Simulation summary

* CH3O* on (CH3)3CN-precovered Mo(321), 3.0 (CH3)3CN nm⁻², surface cell area 1.67 nm²: rev-vdW-DF2 (remark: the layer has a lower arrangement that the search missed; the search may have missed a lower arrangement of the layer) shortest bond from adsorbate O to surface Mo 2.08 Å, C-H bond length within the adsorbate 1.10 Å, C-O bond length within the adsorbate 1.42 Å